First-principles data

SevenNet-l3i5 (machine-learned potential) gives Ni3C (R-3c, No. 167) an energy of formation of 0.00 eV per atom. Experimentally, Ni3C (hexagonal, R-3c) has a formation enthalpy of 36 kJ/mol (298 K).

v2-sregTM gives TaMoIr2Co4 (Cmmm, No. 65) (uniaxial strain ∥ [001]: +1.5%) a net moment of 0.24 μB per atom.

GGA-PBEsol predicts that TiRuCu (Cmcm, No. 63) has a volume of 13.3 Å³ per atom.

PET-OMat-S (machine-learned potential) gives Fe7AlN2 (P4/mmm, No. 123) (remark: without LO-TO splitting) a top optical phonon of 657 cm⁻¹.

Stillinger-Weber (force field) gives Cd5ZnSTe5 (P3m1, No. 156) a shear modulus (Hill average) of 22.10 GPa, a Young's modulus (Hill average) of 57.37 GPa, an elastic constant C11 of 80.21 GPa, an elastic constant C12 of 33.90 GPa, an elastic constant C13 of 29.37 GPa and an elastic constant C33 of 80.05 GPa.

PET-OMAD-S (machine-learned potential) predicts that CdZnSe2 (P4/mmm) has a bulk modulus of 69 GPa.

MS0 gives Ir5Ga3 (Cmmm, No. 65) a density of states within about 0.2 eV of the Fermi level of 0.720 states/eV per atom.

PET-OMat-S (machine-learned potential) gives Ag3Cu3Ga2 (Pmmm, No. 47) an energy of formation of 0.01 eV per atom.